Computed values

r2SCAN+SOC run on HfZrTi4N6 (C2/m, No. 12) (remark: doubtful: it includes the strain energy of another functional's geometry) finished: ΔH_f = -1.90 eV atom⁻¹
PBEsol0 run on TaVO5 (Cm, No. 8) finished: theoretical band gap = 3.79 eV
WC run on PbHgSSe (P4/mmm, No. 123) finished: density of electronic states g(E) within roughly 0.2 eV on either side of the Fermi level = 0.268 states/eV per atom, Fermi-surface average of v_F = 6.385 10⁵ m/s
r2SCAN+D3(BJ) run on MgSnO2 (P4/nmm, No. 129) finished: average electron effective mass = 0.54 m_e